First-principles data

ωB97X-D3(BJ) gives the reactant complex of the gas-phase ligand exchange Cu(iPr-amd) + TiCl4 → CuCl + Ti(iPr-amd)Cl3 (singlet; iPr-amd: N,N'-diisopropylacetamidinate) a Ti–N separation for the bond created by the reaction of 3.86 Å and a MBO(Ti–N) for the bond formed during the reaction of 0.08.
ωB97X-D3(BJ) predicts that the reactant complex of the gas-phase ligand exchange Ti(N(CH3)2)4 + BCl3 → Ti(N(CH3)2)3Cl + BCl2N(CH3)2 (calculated as a singlet) has a r_Ti–N (bond cleaved in the reaction) of 2.25 Å, a Mayer bond order of the Ti–N bond broken in the reaction of 0.35, a r_B–Cl (bond cleaved in the reaction) of 1.89 Å, a Mayer bond order of the B–Cl bond broken in the reaction of 0.97, a Ti–Cl separation for the bond created by the reaction of 2.82 Å and a MBO(Ti–Cl) for the bond formed during the reaction of 0.31.
ωB97X-D3(BJ) gives the product complex of the gas-phase protolysis Ti(N(CH3)2)4 + CH3CH(CH3)OH → Ti(CH3CH(CH3)O)(N(CH3)2)3 + HN(CH3)2 (calculated as a singlet) a r_Ti–N (bond cleaved in the reaction) of 2.43 Å, a Mayer bond order of the Ti–N bond broken in the reaction of 0.28, a r_H–O (bond cleaved in the reaction) of 2.77 Å, a Mayer bond order of the H–O bond broken in the reaction of 0.00, a Ti–O separation for the bond created by the reaction of 1.84 Å and a MBO(Ti–O) for the bond formed during the reaction of 0.93.
B3LYP-D4/C-PCM predicts that the transition state in the aqueous cleavage of the Ti-N bond of Ti(OOH)(OH)2-NHTi(OH)3 (a cluster model of titanium nitride in peroxide) by water (3 further explicit waters, in pure water, hydrolysis; at this point: Ti-N breaks and H transfer) has a distance between the central Ti and the leaving N of 3.022 Å and a magnitude of the imaginary vibrational frequency of 89 1/cm.